Simulation summary

PET-OMAD-S (machine-learned potential) run on Ag₂InGaSe₄ (space group I4̄) finished: ΔEf = -0.3 eV atom⁻¹
DFT-HSE06 run on Mg₂PdAu₃Zn₁₀ (space group Cm) (remark: doubtful: it includes the strain energy of another functional's geometry) finished: ΔEf = -0.3 eV atom⁻¹
MS2 run on Zr₃Ru (space group Pm3̄n) finished: ΔEf = -0.1 eV atom⁻¹
DFT-PBEsol run on Fe₃Pt₂Ni₅ (space group P4/mmm) finished: ΔEf = 0.0 eV atom⁻¹
DFT-HSE06 run on NbW2MoSe8 (space group P3m1) (remark: doubtful: it includes the strain energy of another functional's geometry) finished: ΔEf = -0.7 eV atom⁻¹
DFT-PBEsol run on CsRbCu₂H₄ (space group F4̄3m) finished: ΔEf = -0.1 eV atom⁻¹
DFT-PBEsol run on TaCo2Al5 (space group I4/mmm) finished: ΔEf = -0.5 eV atom⁻¹
SevenNet-0 (machine-learned potential) run on La₂OsIrSi₄ (space group Amm2) finished: ΔEf = -0.8 eV atom⁻¹
DFT (LDA) run on TiNbMo₃Al₃ (space group Pmm2) (remark: doubtful: it includes the strain energy of another functional's geometry) finished: ΔEf = -0.2 eV atom⁻¹
DFT-HSE06 run on Ba₂SnGeO₆ (space group P4/mmm) finished: ΔEf = -2.2 eV atom⁻¹
DFT-r2SCAN run on Lu2CuO4 (space group I4/mmm) (remark: doubtful: it includes the strain energy of another functional's geometry) finished: ΔEf = -2.9 eV atom⁻¹
DFT-r2SCAN run on Ag₅F₄Cl (space group I4/m) finished: ΔEf = -1.1 eV atom⁻¹
r²SCAN+rVV10 run on Sc2TiLaO6 (space group R3) (remark: doubtful: it includes the strain energy of another functional's geometry) finished: ΔEf = -3.6 eV atom⁻¹
DFT-r2SCAN run on ZrFeRhGa (space group F4̄3m) finished: ΔEf = -0.5 eV atom⁻¹
SCAN run on In₂AsSb (space group F4̄3m) (remark: doubtful: it includes the strain energy of another functional's geometry) finished: ΔEf = -0.2 eV atom⁻¹
PET-OMat-S (machine-learned potential) run on NiMo₂Si₂ (space group C2/m) finished: ΔEf = -0.3 eV atom⁻¹
vdW-DF2 run on InB4P3As2 (space group R3m) finished: ΔEf = 0.0 eV atom⁻¹
PET-OMAD-S (machine-learned potential) run on Ag₂HgSiSe₄ (space group Pmn2₁) finished: ΔEf = -0.2 eV atom⁻¹
PET-OMat-S (machine-learned potential) run on Ni₅Al₆ (space group Immm) finished: ΔEf = -0.6 eV atom⁻¹
r²SCAN+D3(BJ) run on C₁₂H₁₆CdN₂Se₈ (space group C2/m) finished: ΔEf = 0.1 eV atom⁻¹
DFT-r2SCAN run on Pb₂I₃Br (space group P3̄m1) finished: ΔEf = -0.7 eV atom⁻¹
PET-MAD-S 1.6 (machine-learned potential) run on Bi₄Te₃ (space group R3̄m) (remark: doubtful: it includes the strain energy of another functional's geometry) finished: ΔEf = -0.2 eV atom⁻¹
PBEsol+D3 run on Cu₂HgSiS₂Se₂ (space group Fmm2) finished: ΔEf = -0.4 eV atom⁻¹
RPA@r²SCAN run on TaPt₇ (space group Fm3̄m) finished: ΔEf = -0.4 eV atom⁻¹